Calculated properties

GaAl3P4 (P-43m), substitutional iridium impurity at the aluminum site (IrAl), chemically ordered alloy; DD-RSH-CAM; distance from the Ir atom to its nearest neighbour, P (charge +2) 2.26 Å; displacement of the Ir atom from the lattice site (charge +2) 0.01 Å; distance from the Ir atom to its nearest neighbour, P (charge +1) 2.27 Å; displacement of the Ir atom from the lattice site (charge +1) 0.06 Å; distance from the Ir atom to its nearest neighbour, P (charge 0) 2.28 Å; displacement of the Ir atom from the lattice site (charge 0) 0.15 Å